Simulation summary

[r²SCAN-D4/SMD//B3LYP-D4] the aqueous cleavage of the Si-N bond of Si(OH)3-NHSiH3 (a cluster model of silicon nitride) by water (helped by HF), 3 further explicit waters, etchant at 1 mol/L, associative path (remark: this method missed its lab check; the change with temperature is unreliable; ωB97M-V's Si-N barriers are far below those from measured etch rates): log10 of the pseudo-first-order Eyring rate constant per bond in s⁻¹ at 80 °C and 1 mol/L etchant = 4.7
[PBE0-D3(BJ)//ωB97M-V] gas-phase reaction Ti(iBu)4 → TiH(iBu)3 + Me2C=CH2 (remark: not checked against measurements; the saddle lies below the separated products): one-step enthalpic barrier at 298 K = 113.5 kJ mol⁻¹
[ωB97M-V//ωB97X-D3(BJ)] gas-phase dissociation Zr(SiCl3)Cl3⁺ (rearranged) → Zr(SiCl3)Cl2⁺ (rearranged) + Cl (remark: not checked against measurements): dissociation energy D_0 = 2.62 eV
[HSE06+D3(BJ)//r²SCAN+rVV10] cluster of 6 In atoms on a MoS2 monolayer, lowest form found, unreacted with the surface (remark: the same calculation in r2SCAN+rVV10 missed its lab check; a larger cell may hold a lower, longer shape; the program warned about an electronic state): energy released per atom when isolated adatoms aggregate into the cluster (positive if exothermic) = 0.36 eV
[PBEsol on HSE06 geometries] gallium(III) nitride, nitrogen–aluminum complex (N_i–Al_Ga), charge +1, spin 1, about Cs symmetry, nucleus: Ga with 4 N at 1.92 to 1.95 Å, 5.44 Å from the atom with the most spin, mean of 2 alike (remark: the isotropic part lacks core polarization): Fermi contact term for ⁶⁹Ga = 10.4 MHz, ⁶⁹Ga anisotropic hyperfine parameter b (A∥ = a + 2b) = 1.18 MHz
[LAK on r²SCAN geometries] amorphous oxide of Ga and Zn in the atomic ratio 2:1, Zn atom (bonded to 4 O; 3.70 Å from the defect) at interstitial H (charge -1; as H on metal; nearest metals Ga at 1.6 Å, Ga at 2.1 Å, Ga at 2.9 Å, Zn at 3.1 Å and Zn at 3.2 Å) (remark: such values missed their lab check; a learned potential made the glass; usually not the lowest form at this charge; includes a lasting rearrangement of the glass): ⁶⁷Zn quadrupole coupling constant (C_Q) = -24.0 MHz
[DD-RSH-CAM] aluminium antimonide, iron substitutional on aluminum (Fe_Al): r_min(Fe–Sb), charge state q = 0 = 2.69 Å, iron displacement from the lattice site in the 0 charge state = 0.05 Å, r_min(Fe–Sb), charge state q = -1 = 2.69 Å, iron displacement from the lattice site in the -1 charge state = 0.04 Å
[ωB97M-V//ωB97X-D3(BJ)] ZnH(CF3)⁺ → CF3⁺ + ZnH (gas phase) (remark: not checked against measurements): dissociation energy D_0 = 1.95 eV
[DFT (PBEsol)] interstitial F at the Σ7 (321)[-111] symmetric tilt grain boundary in CsCl-type NiAl, 1.09 solute atoms per nm² (remark: not checked against measurements): segregation energy from the same sort of site in bulk NiAl (negative if bound) at the most stable site = -1.76 eV
[RPBE] a single Cu adatom on Mo(110) with Al in a quarter of its top layer (remark: not checked against measurements; the added element's arrangement is assumed): activation energy for adatom hopping along the easiest direction = 0.353 eV
[HSE06 hybrid DFT] alpha-aluminium oxide in R-3c, bromine substitutional on oxygen (Br_O), net spin 0 μB at charge +1 and 1 μB at charge 0 (remark: one charge is never the lowest (negative U)): mass-weighted displacement ΔQ between charge states +1 and 0 = 6.08 amu^½ Å, largest shift in atomic position between the relaxed +1 and 0 charge states = 0.94 Å
[HSE06 hybrid DFT] Si vacancy (V_Si) near the interface of a coherent Si0.75Ge0.25 film on Si(001), 3.4 Å into the Si from interface 1, at a site bonded to 4 Si (remark: one site in one model; this method missed its lab check; includes rebonding): ε_vert(-1→-2) − E_VBM(Si0.75Ge0.25) = 0.97 eV, lattice relaxation energy following the vertical -1 → -2 transition = 0.37 eV, ε_vert(-2→-1) − E_VBM(Si0.75Ge0.25) = 0.43 eV, lattice relaxation energy following the vertical -2 → -1 transition = 0.18 eV, mass-weighted displacement ΔQ between charge states -1 and -2 = 6.0 amu^½ Å
[r2SCAN meta-GGA] Ti2N in P42/mnm, Ag on N's site (remark: not checked against measurements): defect formation energy of dissolved Ag, chemical potentials set by bulk Ag and N2 = 9.30 eV
[ωB97M-V//ωB97X-D3(BJ)] gas-phase dissociation OMCTS⁺ → C8H23O4Si4 (SMILES [CH2][Si]1(C)O[Si](C)(C)O[Si](C)(C)O[Si](C)(C)O1) + H⁺, parent molecule: octamethylcyclotetrasiloxane (remark: not checked against measurements): dissociation energy D_0 = 8.82 eV
[r²SCAN+rVV10] CF2 on the bare AlN(10-10) surface, coverage 1.08 per nm², reacted: split into CF (on Al and N) and F (on Al), 1 C-F bond opened (remark: not checked against measurements; other products may be lower): reactive adsorption energy relative to the gas-phase molecule (negative = exothermic) = -5.14 eV
[DD-r²SCAN] monoclinic HfO2 in P21/c, N on O's site, on the O site with 3 Hf neighbours at a mean 2.08 Å, net spin 1 μB at charge +6 and 0 μB at charge +5, in a metastable form at charge +5 (remark: it has rearranged away from the named sites; an unsure charge correction): mass-weighted displacement ΔQ between charge states +6 and +5 = 3.64 amu^½ Å, largest shift in atomic position between the relaxed +6 and +5 charge states = 0.43 Å
[LAK on r²SCAN geometries] In-Ga-Zn oxide (amorphous, 4:2:3 metal atomic ratio), In atom (bonded to 6 O at 2.11 to 2.26 Å), defect-free, quenched sample 2 (remark: such values missed their lab check, which had only other elements; a learned potential made the glass): ¹¹⁵In nuclear quadrupole coupling constant (C_Q) = -159 MHz
[r²SCAN+rVV10] H-covered Ge(110), reaction PH3(g) + H* → PH2* + H2(g) (exchange with a surface group; the two bonds swap partners) at a surface Ge atom, 1.36 nm² cell: P–Ge distance for the bond formed in the reaction, in the product = 2.35 Å
[r²SCAN with semicore states] amorphous InGaZnO4, Zn atom (bonded to 4 O at 1.93 to 2.05 Å), defect-free, quenched sample 7 (remark: such values missed their lab check; a learned potential made the glass): ⁶⁷Zn quadrupole coupling constant (C_Q) = 30.0 MHz
[r²SCAN+rVV10] free-standing (011) slab of polar orthorhombic (Pca21) Hf0.5Zr0.5O2 with 4 cation layers, polar axis c, Hf and Zr in alternate planes, bare (remark: not checked against measurements; it may have no barrier to the lower form; only metastable): vacuum level on the side the polarization points toward minus that on the opposite side = -0.50 eV
[PBE0-D3(BJ)//ωB97X-D3(BJ)] gas-phase EI fragmentation pathway SiF3Br + e⁻ → SiF3 + Br⁺ + 2e⁻ (remark: not checked against measurements): thermochemical reaction threshold ΔE(0 K) = 15.91 eV
[PBE0-D3(BJ)] the gas-phase reaction AsH2(OiPr) → AsH + iPrOH (remark: not checked against measurements; the products need a change of spin): one-step enthalpic barrier at 298 K = 201.4 kJ mol⁻¹, molar entropy of activation for one step at 298 K and 1 bar = 0 J/(mol K)
[DD-r²SCAN] bixbyite indium sesquioxide in Ia-3, indium vacancy defect (Vac_In), on the In site with 6 O neighbours at a mean 2.19 Å, net spin 3 μB at charge +2 and 2 μB at charge +1 (remark: the same atoms are lower as another defect; the spin is unsure): mass-weighted displacement ΔQ between charge states +2 and +1 = 3.00 amu^½ Å, largest shift in atomic position between the relaxed +2 and +1 charge states = 0.17 Å
[ωB97X-D3(BJ)] gas-phase reaction MoOCl4 + Si(OSiH3)3 → MoOCl3 + SiCl(OSiH3)3, second reactant: a molecular model of an E′ centre, which is a threefold Si with an unpaired electron; surface modeled: silica: S(products) − S(reactants) at 298 K and 1 bar = 19.6 J/(mol K), ΣZPE(products) − ΣZPE(reactants) = 2.5 kJ mol⁻¹
[r²SCAN+rVV10] monoclinic ZrO2, space group P21/c, clamped to the polar phase's (011) plane at +3% biaxial strain, in its own lowest orientation: mean atomic charge of Zr from Bader analysis = 2.68 e, mean atomic charge of O from Bader analysis = -1.34 e
[r²SCAN+rVV10] a-WO3 with 4.1 OH/nm² (W native oxide model), reaction Ru(acac)2(CO)2 → Ru(acac)(CO)2* + acac* (Ru(acac)2(CO)2 = bis(acetylacetonato)dicarbonylruthenium), 1.46 nm² cell (remark: not checked against measurements; one patch of a glass that a learned potential made): E(adsorbed products) − E(separated reactants) = -0.20 eV
[r²SCAN+rVV10] a free-standing (001) film of 6 cation layers cut from polar orthorhombic (Pca21) Hf0.5Zr0.5O2, polar axis c, Hf and Zr in alternate planes, 1×2 cell, with 2 × (OH⁻ added on the positive face and H⁺ added on the negative face), doped with 1 Sr for Hf and 1 O vacancy per 53 Å² cell, dopants in the outermost cation layer at the polarization's negative face (remark: not checked against measurements; sensitive to the arrangement of H; the k-mesh can miss a band edge): ionization energy (IE) of the surface toward which the polarization points = 6.74 eV, ionisation potential at the negatively polarised face = 6.53 eV, depth of the conduction band minimum below the vacuum level of the positive polar face = 2.64 eV, EA (negative polar face) = 2.43 eV, computed bandgap (counting any surface states) = 4.10 eV
[transition-state theory on HSE06-D3(BJ)//r²SCAN+rVV10] a-SiO2 (4.1 OH/nm²), (1-ethyl-1,4-cyclohexadiene)(ethylbenzene)ruthenium adsorbed on a full inhibitor layer of acetic acid (bound by AcOH + OH* → C2H3O2* + H2O; 3.4 per nm²), 1.45 nm² cell, gas at 10 Pa (remark: not checked against measurements; one patch of a glass that a learned potential made; the slab has a lower form; with estimated vibrations): log10 of the fractional coverage of physisorbed or chemisorbed intact molecules in equilibrium with the gas at 250 °C, not counting reactions = -7.9
[rev-vdW-DF2] scission of surface-bound CHCHC into surface-bound CHC and CH on Ru(0001): length of the breaking C-C bond at the TS = 1.89 Å, rigid-slab imaginary frequency at the first-order saddle point, given as a positive number = 357 cm-1, net QTAIM charge on the adsorbate in the transition state = -1.02 e, ZPE correction to the forward barrier = -0.10 eV
[HISS] missing O atom near the interface of an Al2O3 film on GaN(0001), 1.1 Å into the amorphous Al2O3 from interface 2, the N face, (000-1), of GaN against Al2O3, at a site bonded to 3 Al, Fermi level at the VBM of GaN, against O2 molecules (remark: one site in one model; the defect moves or rebonds away from this site; not checked against measurements): ΔEf, charge state 0 = 6.30 eV, ΔEf, charge state -1 = 10.56 eV
[transition-state theory on r²SCAN+rVV10] a-Si3N4 surface bearing 4.3 NH2 groups and 4.3 NH groups per nm², thiophene adsorbed, 1.16 nm² cell, gas at 10 Pa (remark: not checked against measurements; one patch of a glass that a learned potential made; the slab has a lower form): log10 of the fractional coverage of physisorbed or chemisorbed intact molecules in equilibrium with the gas at 250 °C, not counting reactions = -7.0
[harmonic transition-state theory on r²SCAN+rVV10//rev-vdW-DF2] the reaction C2H5* → C2H4* + H* on Si-terminated hexagonal MoSi2(10-11) (remark: the same calculation in rev-vdW-DF2 missed its lab check on barriers; the surface itself rearranges): log10(kf/s⁻¹) at 200 °C = -0.7, log10(kf/s⁻¹) at 300 °C = 1.5, log10(kf/s⁻¹) at 400 °C = 3.1, log10 of the backward rate constant in site⁻¹ s⁻¹ at 300 °C and unit coverages = -0.5